At the r2SCAN+U level, Ti$_{2}$CrO$_{5}$ (P$\bar{1}$) (remark: without scattering by spins) shows an a-axis lattice thermal conductivity κ$_{lat}$ at 600 K (r2SCAN+U, phonon BTE) of 7.01 W/mK, a b-axis κ$_{L}$ at 600 K from the phonon BTE with r2SCAN+U of 6.58 W/mK, a lattice thermal conductivity along the c axis at 600 K (BTE, r2SCAN+U) of 6.76 W/mK, a phonon thermal conductivity κ$_{ph}$ in the direction where it is highest, from the Boltzmann equation with r2SCAN+U at 600 K of 7.34 W/mK and a r2SCAN+U BTE mean phonon thermal conductivity at 600 K neglecting phonon-isotope scattering of 6.72 W/mK.